First-principles data

Compound & Symmetry & Case & Functional & Remark & Voronoi atomic spin population ρ [electrons] \\
\hline
4H-SiC & - & complex formed by sulfur incorporated on the carbon sublattice and vanadium incorporated on the silicon sublattice, 4H polytype, charge +1, spin 1, on the quasi-cubic site of C and the quasi-cubic site of Si, about C3v symmetry, nucleus: Si with 4 C at 1.85 to 1.93 Å, 2.71 Å from the atom with the most spin, mean of 3 alike & PBEsol on HSE06 geometries & - & 0.025 \\
HfO2 & Pca21 & La on Hf's site, charge +1, spin 1, about C1 symmetry, nucleus: La with 8 O at 2.28 to 3.03 Å, part of the defect, 4.7 Å from the atom with the most spin & r2SCAN on HSE06 geometries & a lower, rearranged state exists; the defect's images may have set the spin's place; the electron may be partly the host's own & 0.046 \\